DFT results

RPBE//r2SCAN+rVV10 run on amorphous HfF4 model, reaction Hf* + 4 F* + NH3(g) → Hf vacancy + HfF4(NH3)(g) at a top Hf atom (originally bonded to 6 F), periodic surface cell, 1.39 nm² in area (remark: not checked against measurements; one site of one small amorphous model) finished: total reaction energy per atom removed = -0.02 eV
r2SCAN+rVV10 run on (01-12) GaF3 at the fivefold site, reaction Ga* + 3 F* + CH3OH(g) → Ga vacancy + GaF2(OCH3)(g) + HF(g) at a top Ga atom (originally bonded to 5 F), periodic surface cell, 2.01 nm² in area (remark: this method missed its lab check on which materials etch) finished: total reaction energy per atom removed = 4.96 eV
HSE06-D3(BJ)//r2SCAN+rVV10 run on bulk PdCl2 in Pnnm, etch reaction PdCl2(s) + Hacac(g) → PdCl(acac)(g) + HCl(g) (remark: only r2SCAN+rVV10 has a lab check's verdict) finished: total reaction energy per atom removed = 2.57 eV
HSE06-D3(BJ)//r2SCAN+rVV10 run on Sc2O3 (bulk) in Ia-3, etch reaction 1/2 Sc2O3(s) + 3 Hacac(g) → Sc(acac)3(g) + 1.5 H2O(g) (remark: only r2SCAN+rVV10 has a lab check's verdict) finished: total reaction energy per atom removed = 0.06 eV
HSE06-D3(BJ)//r2SCAN+rVV10 run on fluorinated monoclinic HfO2(-111), with 18.3 F per nm², reaction Hf* + 4 F* + 2 CH3CN(g) → Hf vacancy + HfF4(CH3CN)2(g) at a top Hf atom (originally bonded to already come out onto the surface, 6.3 Å from its site, and has 6 F), in a rebuilt form of the surface, 1.31 nm² cell (remark: not checked against measurements; the surface has many rebuilt forms, and lower ones may exist; the surface is metastable, as it has a lower form) finished: total reaction energy per atom removed = 1.39 eV
r2SCAN+rVV10 run on bare β-Ga2O3(010), reaction Ga* + 3 H(Me2amd)(g) → Ga vacancy holding 3 H + Ga(Me2amd)3(g) (Me2amd = N,N'-dimethylacetamidinate) at a top Ga atom (originally bonded to 3 O), 1.37 nm² cell (remark: this method missed its lab check on which materials etch; the surface is metastable, as it has a lower form) finished: total reaction energy per atom removed = -2.70 eV
rev-vdW-DF2//r2SCAN+rVV10 run on ZnCl2 (bulk) in Pna21, etch reaction ZnCl2(s) + THF(g) → ZnCl2(THF)(g) (remark: only r2SCAN+rVV10 has a lab check's verdict) finished: total reaction energy per atom removed = 0.61 eV
ωB97M-V//r2SCAN+rVV10 run on (001) facet of SnF4, reaction Sn* + 4 F* + 2 Al(CH3)3(g) → Sn vacancy + SnF2(CH3)2(g) + 2 AlF(CH3)2(g) at a top Sn atom (originally bonded to 6 F), periodic surface cell, 1.65 nm² in area (remark: r2SCAN+rVV10 missed its lab check on which materials etch) finished: total reaction energy per atom removed = 0.94 eV
r2SCAN+rVV10 run on ZnF2(110), reaction Zn* + 2 F* + 2 Ga(NMe2)3(g) → Zn vacancy + Zn(NMe2)2(g) + 2 GaF(NMe2)2(g) at a top Zn atom (originally bonded to 5 F), 1.65 nm² cell (remark: this method missed its lab check on which materials etch) finished: total reaction energy per atom removed = 3.80 eV
rev-vdW-DF2//r2SCAN+rVV10 run on α-AlF3(01-12) + 1 AlF3, reaction Al* + 3 F* + 3 HCOOH(g) → Al(HCOO)3(g) + 3 HF(g) at the added Al atom (originally bonded to 5 F), periodic surface cell, 1.92 nm² in area (remark: r2SCAN+rVV10 missed its lab check on which materials etch) finished: total reaction energy per atom removed = 2.87 eV
ωB97M-V//r2SCAN+rVV10 run on CaF2 (bulk) in Fm-3m, etch reaction CaF2(s) + HBr(g) → CaFBr(g) + HF(g) (remark: only r2SCAN+rVV10 has a lab check's verdict) finished: total reaction energy per atom removed = 4.17 eV
RPBE//r2SCAN+rVV10 run on Ru(0001) with an adatom, reaction Ru* + 2 HCl(g) + 2 PMe3(g) → RuCl2(PMe3)2(g) + H2(g) at the added Ru atom (originally bonded to 3 Ru), 1.57 nm² cell (remark: not checked against measurements; its electronic state is in doubt) finished: total reaction energy per atom removed = -2.31 eV
rev-vdW-DF2//r2SCAN+rVV10 run on amorphous HfOF2 model, reaction Hf* + 4 F* + 4 CH4(g) → Hf vacancy + Hf(CH3)4(g) + 4 HF(g) at a top Hf atom (originally bonded to 6 F), periodic surface cell, 1.39 nm² in area (remark: r2SCAN+rVV10 missed its lab check on which materials etch; one site of one small amorphous model) finished: total reaction energy per atom removed = 11.87 eV
rev-vdW-DF2//r2SCAN+rVV10 run on (010) facet of YF3, reaction Y* + 3 F* + 3 HNMe2(g) → Y vacancy + Y(NMe2)3(g) + 3 HF(g) at a top Y atom (originally bonded to 8 F), periodic surface cell, 1.66 nm² in area (remark: r2SCAN+rVV10 missed its lab check on which materials etch) finished: total reaction energy per atom removed = 9.84 eV
RPBE//r2SCAN+rVV10 run on (110) facet of NiF2, reaction Ni* + 2 F* + 2 SiCl4(g) → Ni vacancy + NiCl2(g) + 2 SiFCl3(g) at a top Ni atom (originally bonded to 5 F), periodic surface cell, 1.20 nm² in area (remark: r2SCAN+rVV10 missed its lab check on which materials etch) finished: total reaction energy per atom removed = 0.67 eV
HSE06-D3(BJ)//r2SCAN+rVV10 run on ZnO (bulk) in P63mc, etch reaction ZnO(s) + 2 HCl(g) + 2 THF(g) → ZnCl2(THF)2(g) + H2O(g) (remark: only r2SCAN+rVV10 has a lab check's verdict) finished: total reaction energy per atom removed = -1.52 eV
RPBE//r2SCAN+rVV10 run on LaCl3 (bulk) in P63/m, etch reaction LaCl3(s) + THF(g) → LaCl3(THF)(g) (remark: only r2SCAN+rVV10 has a lab check's verdict) finished: total reaction energy per atom removed = 0.63 eV
RPBE//r2SCAN+rVV10 run on LaF3(0001), reaction La* + 3 F* + 2 HNMe2(g) → La vacancy + LaF(NMe2)2(g) + 2 HF(g) at a top La atom (originally bonded to 9 F), 1.33 nm² cell (remark: r2SCAN+rVV10 missed its lab check on which materials etch) finished: total reaction energy per atom removed = 6.17 eV
r2SCAN+rVV10 run on amorphous AlOF model, reaction Al* + 3 F* + CH3OH(g) → Al vacancy + AlF2(OCH3)(g) + HF(g) at a top Al atom (originally bonded to 4 F and 2 O), after surface restructuring, in a cell of 1.39 nm² (remark: this method missed its lab check on which materials etch; one site of one small amorphous model) finished: total reaction energy per atom removed = 6.07 eV
HSE06-D3(BJ)//r2SCAN+rVV10 run on (01-12) facet of InF3, reaction In* + 3 F* + HCOOH(g) → In vacancy + InF2(HCOO)(g) + HF(g) at a top In atom (originally bonded to 6 F), periodic surface cell, 1.17 nm² in area (remark: r2SCAN+rVV10 missed its lab check on which materials etch) finished: total reaction energy per atom removed = 4.26 eV
ωB97M-V//r2SCAN+rVV10 run on (100) facet of HfF4, reaction Hf* + 4 F* + 4 H2(g) → Hf vacancy + HfH4(g) + 4 HF(g) at a top Hf atom (originally bonded to 6 F), periodic surface cell, 1.52 nm² in area (remark: r2SCAN+rVV10 missed its lab check on which materials etch) finished: total reaction energy per atom removed = 12.70 eV
rev-vdW-DF2//r2SCAN+rVV10 run on ZrF4(-111) in the β phase, reaction Zr* + 4 F* + H(Me2amd)(g) → Zr vacancy + ZrF3(Me2amd)(g) + HF(g) (Me2amd = N,N'-dimethylacetamidinate) at a top Zr atom (originally bonded to 6 F), periodic surface cell, 1.80 nm² in area (remark: r2SCAN+rVV10 missed its lab check on which materials etch) finished: total reaction energy per atom removed = 2.36 eV
rev-vdW-DF2//r2SCAN+rVV10 run on (10-14) facet of CoCl2, reaction Co* + 2 Cl* + HBr(g) → Co vacancy + CoClBr(g) + HCl(g) at a top Co atom (originally bonded to 5 Cl), periodic surface cell, 1.49 nm² in area (remark: r2SCAN+rVV10 missed its lab check on which materials etch) finished: total reaction energy per atom removed = 1.99 eV
RPBE//r2SCAN+rVV10 run on (10-14) facet of NiCl2, reaction Ni* + 2 Cl* + 2 H(Me2amd)(g) → Ni vacancy + Ni(Me2amd)2(g) + 2 HCl(g) (Me2amd = N,N'-dimethylacetamidinate) at a top Ni atom (originally bonded to 5 Cl), periodic surface cell, 1.44 nm² in area (remark: r2SCAN+rVV10 missed its lab check on which materials etch; its electronic state is in doubt) finished: total reaction energy per atom removed = 1.91 eV
HSE06-D3(BJ)//r2SCAN+rVV10 run on MgCl2 (bulk) in R-3m, etch reaction MgCl2(s) + DME(g) → MgCl2(DME)(g) (DME = 1,2-dimethoxyethane) (remark: only r2SCAN+rVV10 has a lab check's verdict) finished: total reaction energy per atom removed = 0.98 eV
RPBE//r2SCAN+rVV10 run on fluorinated α-Al2O3(0001), with 10.2 F per nm², reaction Al* + 3 F* + 2 SiCl4(g) → Al vacancy + AlFCl2(g) + 2 SiFCl3(g) at a top Al atom (originally bonded to 3 F and 3 O), in a rebuilt form of the surface, 1.37 nm² cell (remark: r2SCAN+rVV10 missed its lab check on which materials etch; the starting site has a lower form; the surface has many rebuilt forms, and lower ones may exist) finished: total reaction energy per atom removed = 2.32 eV
ωB97M-V//r2SCAN+rVV10 run on BaF2 (bulk) in Fm-3m, etch reaction BaF2(s) + 2 Hacac(g) → Ba(acac)2(g) + 2 HF(g) (remark: only r2SCAN+rVV10 has a lab check's verdict) finished: total reaction energy per atom removed = 3.45 eV
RPBE//r2SCAN+rVV10 run on solid copper in Fm-3m, etch reaction Cu(s) + HCl(g) + pyridine(g) → CuCl(py)(g) + 0.5 H2(g) (py = pyridine) (remark: only r2SCAN+rVV10 has a lab check's verdict) finished: total reaction energy per atom removed = -0.18 eV
ωB97M-V//r2SCAN+rVV10 run on adsorbate-free hexagonal La2O3(0001) surface, reaction La* + 3 Hhfac(g) → La vacancy holding 3 H + La(hfac)3(g) at a top La atom (originally bonded to 6 O), periodic surface cell, 1.20 nm² in area (remark: r2SCAN+rVV10 missed its lab check on which materials etch) finished: total reaction energy per atom removed = -2.49 eV
r2SCAN+rVV10 run on solid cobalt in P63/mmc, etch reaction Co(s) + 2 Hacac(g) → Co(acac)2(g) + H2(g) (remark: another spin state is close in energy) finished: total reaction energy per atom removed = 0.33 eV
RPBE//r2SCAN+rVV10 run on (100) ScF3 at the fivefold site, reaction Sc* + 3 F* + HNMe2(g) → Sc vacancy + ScF2(NMe2)(g) + HF(g) at a top Sc atom (originally bonded to 5 F), periodic surface cell, 1.62 nm² in area (remark: r2SCAN+rVV10 missed its lab check on which materials etch; the vacancy's form may be peculiar to r2SCAN+rVV10) finished: total reaction energy per atom removed = 5.86 eV
rev-vdW-DF2//r2SCAN+rVV10 run on bulk Ir in Fm-3m, etch reaction Ir(s) + 3 Hhfac(g) → Ir(hfac)3(g) + 1.5 H2(g) (remark: only r2SCAN+rVV10 has a lab check's verdict) finished: total reaction energy per atom removed = 1.00 eV